First-principles data

r2SCAN run on O-deficient site (V_O) with 2 F added, close to the a-Al2O3/a-In3GaZn2O8 interface, depth in a-Al2O3 = 5.2 Å, relative to interface 1 (remark: one site in one model; a nearby site is lower; a lower state of another sort isn't counted; a lower structure may be missing; not checked against measurements) finished: BE (positive if bound) vs. 2 separate interstitial F 4.8 Å into a-Al2O3, EF set at the a-In3GaZn2O8 VBM = 2.53 eV, Eb (positive = bound) vs. 2 isolated interstitial F atoms 4.8 Å into a-Al2O3, EF at midgap of a-In3GaZn2O8 = 2.53 eV, Eb (positive = bound) vs. 2 isolated interstitial F atoms 4.8 Å into a-Al2O3, EF at the CBM of a-In3GaZn2O8 = 2.53 eV